First-principles data

r2SCAN+rVV10 gives C7H8ClNO2 (P21/c) an electron effective mass in a direction tilted 22 degrees from the a axis of 1.9 mₑ, an electron effective mass along a direction 11° from [101] of 2.5 mₑ and an electron mass parallel to the b-axis of 10 mₑ.

r2SCAN gives Cu2 S3 Si1 Te1 Zn1 (Cm, No. 8) an electron mass parallel to the b-axis of 0.20 mₑ, a conduction-band effective mass at 13° from the c axis of 0.28 mₑ and an electron mass in a direction 13° away from the perpendicular to the b–c plane of 0.32 mₑ.